Computed values

formula & space group & functional & result \\
\hline
Ag2HgSnSe2S2 & C2 & r2SCAN+rVV10 & shortest Sn–S distance 2.42 Å; shortest Ag–S distance 2.48 Å; shortest Sn–Se distance 2.56 Å; shortest Hg–S distance 2.63 Å \\
Ag3SbF12 & P-1 & r²SCAN & shortest Sb–F distance 1.88 Å; shortest Ag–F distance 1.93 Å \\
CoUO4 & Imma & r2SCAN+U & shortest U–O distance 1.95 Å; shortest Co–O distance 1.99 Å \\
YCl3 & C2/m & r2SCAN+rVV10 & shortest Y–Cl distance 2.64 Å \\
Ca4SbAsO & I4mm & r²SCAN & shortest Ca–O distance 2.30 Å; shortest Ca–As distance 2.95 Å; shortest Ca–Sb distance 3.18 Å \\
PrMnGeO5 & P-1 & r2SCAN+U & shortest Ge–O distance 1.74 Å; shortest Mn–O distance 1.87 Å; shortest Pr–O distance 2.36 Å \\
CaGd2O4 & Fd-3m & r²SCAN & shortest Ca–O distance 2.31 Å; shortest Gd–O distance 2.32 Å \\
cubic perovskite SrMnO3 & - & r2SCAN+U & shortest Mn–O distance 1.90 Å; shortest Sr–O distance 2.69 Å \\